DFT results

CdZnSr4O6 [C2/m, monoclinic] by MACE-MPA-0 (machine-learned potential) → enthalpy of formation -2.28 eV per atom
BaSi4O9 [P-6c2, hexagonal] by r2SCAN-L (remark: doubtful: it includes the strain energy of another functional's geometry) → enthalpy of formation -2.95 eV per atom
Ir2CoFe13 [P4/mmm, tetragonal] by HSE06 → enthalpy of formation -0.20 eV per atom
Sn2In [I4/mmm, tetragonal] by LDA+SOC (remark: doubtful: it includes the strain energy of another functional's geometry) → enthalpy of formation 0.04 eV per atom
Ga2AuLa [Cmcm, orthorhombic] by r2SCAN → enthalpy of formation -0.74 eV per atom
Ga4Al4Te3SeS4 [P3m1] by r2SCAN+D3(BJ) → enthalpy of formation -0.71 eV per atom
ZnNiPtHf [F-43m, cubic] by r2SCAN → enthalpy of formation -0.68 eV per atom
NbTaCSe2 [P3m1, trigonal], sheet, 1-layer-thick film by rev-vdW-DF2 → enthalpy of formation -0.80 eV per atom